Calculated properties

When an O vacancy holding one H in amorphous Ga-Zn oxide (Ga:Zn = 1:5) (mean over sites) is calculated with HISS (remark: a learned potential made the glass; not checked against measurements), the lowest single-hop barrier (charge +1, from H on metal to a hydroxyl) is 1.62 eV and the lowest single-hop barrier (charge +1, H moves among the metals) is 1.64 eV.
We ran HSE on an O vacancy holding one H in amorphous In-Ga-Zn oxide (In:Ga:Zn = 3:1:1) (mean over 3 sites with 2 In + 1 Ga + 1 Zn around the site) (remark: a learned potential made the glass; not checked against measurements; in r2SCAN it would probably ionise first at some sites) and found that its lowest single-hop barrier (charge +1, from H on metal to a hydroxyl) is 0.97 eV and its lowest single-hop barrier (charge +1, H moves among the metals) is 1.51 eV.
We ran DD-PBE0 on H interstitial in amorphous In-Ga-Zn-O (In:Ga:Zn = 10:1:1) (mean over sites) (remark: a learned potential made the glass; not checked against measurements) and found that its lowest single-hop barrier (charge +1, the proton moves to another O) is 0.71 eV.
We ran HSE06 (relaxed in HSE06) on interstitial H in amorphous Ga-Zn oxide (Ga:Zn = 1:1) (mean over sites) (remark: a learned potential made the glass; not checked against measurements; in r2SCAN it would probably ionise first at some sites) and found that its lowest single-hop barrier (charge -1, H moves among the metals) is 0.80 eV.
When H_O (one H on an O site) in amorphous In-Ga-Zn oxide with In:Ga:Zn = 1:1:4 (mean over sites) is calculated with r²SCAN (remark: a learned potential made the glass; not checked against measurements; in r2SCAN it would probably ionise first at some sites), the lowest single-hop barrier (charge +1, from H on metal to a hydroxyl) is 1.28 eV and the lowest single-hop barrier (charge +1, H moves among the metals) is 1.78 eV.
We ran HISS on an O vacancy holding two H in amorphous In-Ga oxide (In:Ga = 1:1) (mean over sites) (remark: a learned potential made the glass; not checked against measurements) and found that its lowest single-hop barrier (charge 0, from two H on metals to one H on metal and a hydroxyl) is 1.50 eV and its lowest single-hop barrier (charge 0, H moves among the metals) is 1.18 eV.
We ran HSE on an O vacancy in amorphous InGaZnO4 of low density (5.24 g/cm³) (mean over 4 sites with 2 Ga + 1 Zn around the O site) (remark: a learned potential made the glass; not checked against measurements) and found that its lowest single-hop barrier (charge +2, the vacancy moves) is 0.52 eV.
We ran r²SCAN on an O vacancy holding two H in amorphous In-Ga-Zn oxide (In:Ga:Zn = 2:1:3) (mean over sites) (remark: a learned potential made the glass; not checked against measurements) and found that its lowest single-hop barrier (charge 0, H moves among the metals) is 0.65 eV.